Simulation summary

* LaF3 (0001), reaction La* + F* + Hdmae(g) → La(dmae)* + HF(g) (dmae = 2-dimethylaminoethoxide) at a top La atom (originally bonded to 9 F), 1.33 nm² surface cell: rev-vdW-DF2//r2SCAN+rVV10 (remark: not checked against measurements) reaction energy of the ligand's uptake -0.17 eV
* GaF3(01-12) at its fivefold site, reaction Ga(NH3)* + NH3(g) → Ga(NH3)2* at a top Ga atom (originally bonded to 5 F), 2.01 nm² surface cell: ωB97M-V//r2SCAN+rVV10 (remark: not checked against measurements; a state may be metastable) reaction energy of the ligand's uptake -0.29 eV
* β-ZrF4 (100) surface, reaction Zr(acac)* + F* + Sn(acac)2(g) → Zr(acac)2* + SnF(acac)(g) at a top Zr atom (originally bonded to 6 F), 1.54 nm² surface cell: RPBE//r2SCAN+rVV10 (remark: not checked against measurements; crowded by its periodic images) reaction energy of the ligand's uptake 0.66 eV
* (0001) surface of fluorinated α-Al2O3, 10.2 F atoms/nm², reaction Al(CH3)* + F* + Al(CH3)3(g) → Al(CH3)2* + AlF(CH3)2(g) at a top Al atom (originally bonded to 3 F and 3 O), surface: rebuilt, cell area: 1.37 nm²: r2SCAN+rVV10 (remark: not checked against measurements; a state may be metastable; the starting site has a lower form; the surface has many rebuilt forms, and lower ones may exist) reaction energy of the ligand's uptake 1.03 eV
* α-AlF3(01-12) + 1 AlF3, reaction Al* + F* + Zn(C2H5)2(g) → Al(C2H5)* + ZnF(C2H5)(g) at the added Al atom (originally bonded to 5 F), 1.92 nm² surface cell: rev-vdW-DF2//r2SCAN+rVV10 (remark: not checked against measurements) reaction energy of the ligand's uptake 0.54 eV
* a-SiO2 carrying 1.4 free OH nm⁻², reaction Si* + CH3OH(g) → Si(OCH3)* + H* (on O) at a top Si atom (originally bonded to 4 O), 1.45 nm² surface cell: rev-vdW-DF2//r2SCAN+rVV10 (remark: not checked against measurements; one patch of a glass that a learned potential made; the site is in a strained three-membered ring; the surface is metastable, as it has a lower form) reaction energy of the ligand's uptake -1.69 eV
* amorphous HfO2 surface with an F coverage of 6.7 nm⁻², reaction Hf(C2H5)2* + F* + Zn(C2H5)2(g) → Hf(C2H5)3* + ZnF(C2H5)(g) at a top Hf atom (originally bonded to 5 F and 1 O), 1.19 nm² surface cell: r2SCAN+rVV10 (remark: not checked against measurements; a state may be metastable; one patch of a glass that a learned potential made; the surface is metastable, as it has a lower form) reaction energy of the ligand's uptake 1.56 eV
* SnF4(001), reaction Sn* + F* + HCl(g) → SnCl* + HF(g) at a top Sn atom (originally bonded to 6 F), 1.65 nm² cell: r2SCAN+rVV10 (remark: not checked against measurements) reaction energy of the ligand's uptake -0.29 eV
* hexacoordinate site on the (100) face of ScF3, reaction Sc* + F* + SiCl4(g) → ScCl* + SiFCl3(g) at a top Sc atom (originally bonded to 6 F), 1.62 nm² surface cell: RPBE//r2SCAN+rVV10 (remark: not checked against measurements) reaction energy of the ligand's uptake -0.14 eV
* amorphous form of HfF4, reaction Hf(NMe2)* + F* + HNMe2(g) → Hf(NMe2)2* + HF(g) at a top Hf atom (originally bonded to 6 F), 1.39 nm² surface cell: ωB97M-V//r2SCAN+rVV10 (remark: not checked against measurements; one site of one small amorphous model) reaction energy of the ligand's uptake 1.15 eV
* pristine rutile TiO2(110), reaction Ti* + CH3OH(g) → Ti(OCH3)* + H* (on O) at a top Ti atom (originally bonded to 5 O), 1.15 nm² surface cell: ωB97M-V//r2SCAN+rVV10 (remark: not checked against measurements; sensitive to the slab's thickness) reaction energy of the ligand's uptake -1.57 eV
* MgCl2 (10-14), reaction Mg(OCH3)* + Cl* + CH3OH(g) → Mg(OCH3)2* + HCl(g) at a top Mg atom (originally bonded to 5 Cl), 1.56 nm² surface cell: ωB97M-V//r2SCAN+rVV10 (remark: not checked against measurements) reaction energy of the ligand's uptake 0.24 eV
* bare monoclinic ZrO2(-111), reaction Zr(acac)2* + Hacac(g) → Zr(acac)3* + H* (on O) at a top Zr atom (originally bonded to 6 O), 1.33 nm² cell: rev-vdW-DF2//r2SCAN+rVV10 (remark: not checked against measurements; a state may be metastable; crowded by its periodic images; the last uptake includes an O atom's return to its site) reaction energy of the ligand's uptake -0.29 eV
* ZnF2 (110), reaction Zn* + F* + CH4(g) → Zn(CH3)* + HF(g) at a top Zn atom (originally bonded to 5 F), 1.65 nm² surface cell: ωB97M-V//r2SCAN+rVV10 (remark: not checked against measurements) reaction energy of the ligand's uptake 2.11 eV
* β-ZrF4(100), reaction Zr(CF3COO)3* + F* + CF3COOH(g) → Zr(CF3COO)4* + HF(g) at a top Zr atom (originally bonded to 6 F), 1.54 nm² cell: HSE06-D3(BJ)//r2SCAN+rVV10 (remark: not checked against measurements; a state may be metastable) reaction energy of the ligand's uptake 0.60 eV
* NiCl2 (10-14), reaction Ni* + TMEDA(g) → Ni(TMEDA)* (TMEDA = tetramethylethylenediamine) at a top Ni atom (originally bonded to 5 Cl), 1.44 nm² surface cell: HSE06-D3(BJ)//r2SCAN+rVV10 (remark: not checked against measurements) reaction energy of the ligand's uptake -1.69 eV
* F-terminated β-Ga2O3(010) (11.6 F/nm²), reaction Ga* + F* + Hdmae(g) → Ga(dmae)* + HF(g) (dmae = 2-dimethylaminoethoxide) at a top Ga atom (originally bonded to 3 F and 2 O), 1.37 nm² surface cell: r2SCAN+rVV10 (remark: not checked against measurements; the surface is metastable, as it has a lower form) reaction energy of the ligand's uptake -1.65 eV
* bare (111) facet of bixbyite-structured In2O3, reaction InCl3* + TMEDA(g) → InCl3(TMEDA)* (TMEDA = tetramethylethylenediamine) at a top In atom (originally bonded to 5 O), 1.78 nm² surface cell: RPBE//r2SCAN+rVV10 (remark: not checked against measurements; a state may be metastable; the last uptake includes an O atom's return to its site) reaction energy of the ligand's uptake -0.76 eV
* YF3(010), reaction Y* + F* + HCl(g) → YCl* + HF(g) at a top Y atom (originally bonded to 8 F), 1.66 nm² cell: ωB97M-V//r2SCAN+rVV10 (remark: not checked against measurements) reaction energy of the ligand's uptake 0.08 eV
* pristine NiO(100) surface, reaction Ni(acnac)* + Hacnac(g) → Ni(acnac)2* + H* (on O) (acnac = 4-iminopent-2-en-2-olate) at a top Ni atom (originally bonded to 5 O), 1.38 nm² surface cell: r2SCAN+rVV10 (remark: not checked against measurements) reaction energy of the ligand's uptake -1.88 eV
* fluorinated wurtzite ZnO (10-10) surface with an F coverage of 11.9 nm⁻², reaction Zn(Me2amd)* + F* + H(Me2amd)(g) → Zn(Me2amd)2* + HF(g) (Me2amd = N,N'-dimethylacetamidinate) at a top Zn atom (originally bonded to 4 F and 1 O), 1.34 nm² surface cell: HSE06-D3(BJ)//r2SCAN+rVV10 (remark: not checked against measurements; the surface is metastable, as it has a lower form) reaction energy of the ligand's uptake -0.43 eV